Calculated properties

* AlScGe (Cmcm): r2SCAN meta-GGA ratio of the second-largest to the largest principal plasma energy 0.86, solar-weighted absorptance of a planar surface 45 %, visible light transmittance of a film 10 nm thick 20 %, plasmonic quality factor −ε1/ε2 at 633 nm 0.00, R(633 nm) 54 %, polarization contrast in reflectance at 633 nm 8 points